First-principles data

[r²SCAN] Ge8SnSi in Cm: mean atomic volume = 23.6 Å³ per atom
[GGA-PBE] SiC in Ama2: ρ_calc = 2.934 g/cm^3, mean nearest-neighbour distance = 1.723 Å, lattice parameter a = 2.926 Å, unit-cell parameter b = 9.137 Å, unit-cell parameter c = 6.791 Å, mean interatomic distance between carbon and its 4 nearest neighbouring atoms = 1.829 Å; vs lab value: SiC (phase not stated, 6-layer polytype): density 3.22 g/cm³ (ceramic, hot-pressed armor grade SiC-N, mixed 6H, 15R, 3C polytypes)
[GGA-PBEsol] TaW2 in Fmmm, (001) surface, 20.2 Å film: E_surf = 3.50 J/m²
[GGA-PBEsol] Mn2Na14O9 in P-3: maximum local spin moment = 4.080 Bohr magnetons
[HSE06] SnHfS2Se2 in P3m1, vanadium-on-tin substitution, 1 in 4: calculated width of the largest electronic gap close to EF = 0.399 eV, calculated gap between the highest occupied and lowest unoccupied levels = 0.000 eV
[r²SCAN] Cu3Au-type Ir3Ta, (111) facet, 9.1 Å film: work function Φ = 5.31 eV
[PET-OMAD-S (machine-learned potential)] SnSi2Ge3 in Cmc21: heat of formation = 0.03 eV atom⁻¹
[rev-vdW-DF2] Ge4Se3S in Pm: mean atomic volume = 22.8 Å³ per atom
[r2SCAN+rVV10] MoCrTaC3 in P3m1, nitrogen-on-carbon substitution (next to 3 Cr and 3 Mo), under +1% of biaxial strain in the (0001) plane, 1 in 12 (remark: doubtful: it includes the strain energy of another functional's geometry): substitutional energy = -1.54 eV
[GGA-PBEsol] Mo2WTa2 in Fmmm, (010) facet, 6.8 Å film: work function Φ = 4.84 eV
[optB88-vdW] NbW2S4Se2 in Cm, two-dimensional (2D) nanosheet, 2 layers (remark: doubtful): density of states at the Fermi level = 0.442 states/eV per atom
[revPBE+D3(BJ)] AlInSb2 in P-4m2 (remark: doubtful: it includes the strain energy of another functional's geometry): mixing energy relative to AlSb and InSb in the F-43m structure = 9.549 meV per atom
[GGA-PBE] corundum-type In2O3 in R-3c, silicon-on-indium substitution, 1 in 12: calculated width of the largest electronic gap close to EF = 0.783 eV, calculated gap between the highest occupied and lowest unoccupied levels = 0.000 eV; vs lab value: undoped In2O3 (corundum type, R-3c): band gap 3.0 eV (approximate)
[GGA-PBE] olivine-type Al2MgS4, mercury-on-aluminum substitution (4-fold site), 1 in 8 (remark: doubtful: it includes the strain energy of another functional's geometry): substitutional energy = 3.81 eV
[GGA-PBE] Pt2GeSi, (010) film, about 12 Å thick (on the ordered crystal's own axes): lattice parameter a = 3.687 Å, unit-cell parameter b = 5.749 Å, mean nearest-neighbour distance = 2.420 Å, vertical height h between the lowest and highest atoms = 10.69 Å
[LAK] ZnIr2B2 in I4/mmm, (101) facet, 11.5 Å film (remark: doubtful: it includes the strain energy of another functional's geometry): E_surf = 1.93 J/m²
[GGA-PBEsol] ordered In0.5Ga0.5P in R-3m, (11-20) facet, 3.7 Å film: mean nearest-neighbour distance = 2.376 Å, film thickness (nucleus to nucleus) = 2.114 Å, minimum interatomic distance = 2.324 Å
[PET-MAD-S 1.6 (machine-learned potential)] VTi2C3 in Immm: heat of formation = -0.90 eV atom⁻¹
[MACE-MPA-0 (machine-learned potential)] WHfN2 in P-6m2: mean atomic volume = 10.8 Å³ per atom
[PET-MAD-S 1.6 (machine-learned potential)] Al2GaAs3 in Imm2, (010) facet, 12.2 Å film: E_surf = 0.87 J/m²
[WC] Zn2Al2InScO8 in Pm: mean atomic volume = 11.1 Å³ per atom
[GGA-PBEsol] ordered Sc0.5In0.5N in R-3m, (11-20) facet, 4.9 Å film: work function Φ = 4.00 eV
[GGA-PBEsol] Sn2GeSe6, two-dimensional (2D) nanosheet: VBM depth below vacuum = 5.78 eV
[revPBE] Ni4La2SiGe3 in Amm2 (remark: doubtful: it includes the strain energy of another functional's geometry): mixing energy relative to LaNi2Ge2 and LaNi2Si2 in the I4/mmm structure = -2.302 meV per atom